First-principles data

* In$_{3}$PAsSb (Cm, #8): GGA-PBE shortest As–X distance (X in the first shell) 2.682 Å, largest As–ligand distance in the first coordination shell 2.693 Å
* GeSi$_{2}$ (Imm2, #44), +1.6% biaxial strain in the (001) plane, other dimensions held: GFN1-xTB (tight binding) ΔE vs. the undeformed cell 6.184 meV per atom, mean biaxial stress (tension positive) 2.589 GPa
* Pb3Sn2Se2Te3 (I4mm): PET-OMat-S (machine-learned potential) average volume per atom 32.6 A^3/atom
* VTi$_{4}$C$_{5}$ (R$\bar{3}$m, #166): PET-OMat-S (machine-learned potential) modulus of rigidity (Hill average) 170.7 GPa, Hill-averaged Young's modulus 418.4 GPa, elastic tensor component C$_{11}$ 476.2 GPa, elastic tensor component C$_{12}$ 137.2 GPa, elastic tensor component C$_{13}$ 149.6 GPa, elastic tensor component C$_{33}$ 460.9 GPa
* Cr$_{2}$CaBa$_{2}$O$_{7}$ (Cmcm, #63): r2SCAN meta-GGA total magnetic moment per atom 0.33 Bohr magnetons per atom
* Pb5Se3Te2 (C2/m), -0.8% biaxial strain in the (0001) plane: GGA-PBEsol (remark: doubtful: the gap is so narrow that the bands may be inverted) reciprocal of the direction-averaged inverse hole effective mass 0.102 m₀
* defect chalcopyrite cadmium gallium selenide (I$\bar{4}$, #82): PBE+D3(BJ) reciprocal of the direction-averaged inverse hole effective mass 0.283 m₀
* SrBaSb$_{4}$O$_{12}$ (P2/m, #10), +2.25% uniaxial strain along [100], other dimensions held: HSE06@PBE calculated E$_{g}$^dir 4.466 eV
* Ta$_{2}$Li$_{2}$O$_{3}$Te$_{3}$ (R3, #146): GGA-PBEsol average volume per atom 18.4 A^3/atom
* BiK$_{3}$O$_{3}$ (P2$_{1}$3, #198), -1.5% biaxial strain in the (111) plane: GGA-PBEsol calculated E$_{g}$^dir 3.334 eV
* Sr2TiMoO6 (I4/m): DFT-LDA electronic DOS in a window of about ±0.2 eV centered on the Fermi energy 0.334 states/eV per atom
* NbTaMgO$_{6}$ (P$\bar{4}$2$_{1}$m, #113): optB86b-vdW conduction-band effective mass 1.68 m₀
* Zr$_{3}$SrO$_{6}$ (P4/mmm, #123): MACE-MPA-0 (machine-learned potential) (remark: without LO-TO splitting) top zone-centre optical mode 743 cm-1
* Ti$_{2}$CaSr$_{2}$O$_{7}$ (I4mm, #107), +1.5% shear strain between [001] and [110]: GGA-PBE (remark: doubtful: the cells may differ in a second way, such as a distortion that only some of them made, so their differences needn't come from the stated change) average nearest-neighbour interatomic distance 2.076 Å, shortest Sr–X distance (X in the first shell) 2.399 Å, largest Sr–ligand distance in the first coordination shell 2.831 Å
* SnGe$_{4}$SeTe$_{4}$ (Cm, #8), -1% biaxial strain in the (100) plane: DFT-LDA calculated energy gap 0.38 eV
* W2S3Se, sheet, -1% biaxial strain in its plane: GFN1-xTB (tight binding) (remark: doubtful) conduction-band effective mass 0.47 m₀